Calculated properties

orthorhombic TbRe2SiC in No. 63 | r2SCAN | reflectance (450 nm): 43 % | reflectance (550 nm): 55 % | reflectance (633 nm): 56 % | reflectance (650 nm): 56 %
trigonal Fe5Co in No. 164 | r2SCAN | reflectance (450 nm): 50 % | reflectance (550 nm): 54 % | reflectance (633 nm): 57 % | reflectance (650 nm): 57 %